Simulation summary

We ran PET-OMat-S (machine-learned potential) on Pt₄Zn₃Ga in I4/mmm, no. 139 and found that its G_VRH is 62.54 GPa, its Young's modulus E in the Hill approximation is 167.5 GPa, its single-crystal elastic constant C11 is 242.7 GPa, its single-crystal elastic constant C12 is 148.6 GPa, its single-crystal elastic constant C13 is 138.6 GPa and its single-crystal elastic constant C33 is 226.8 GPa.